Calculated properties

- clean NiAl(110) surface, recoil ejection of Ni from the surface, Ni launched straight out along the surface normal, E_recoil = 6.227 eV, 4×Ni-Ni + 6×Ni-Al bonds, 0.17 Å under the highest atom, A = 0.92 nm², T = 0 K, one run: r2SCAN molecular dynamics maximum attractive force on the departing Ni atom 2.31 eV/Å, vertical distance risen by Ni at the point of strongest force 2.10 angstrom, ejection angle from the surface normal as the Ni clears the surface 2 degrees, E_∥ of Ni as it clears the surface 0.00 eV, total kinetic energy of the slab atoms at the moment the Ni comes clear 0.21 eV, maximum substrate atom displacement at the moment of Ni escape 0.17 angstrom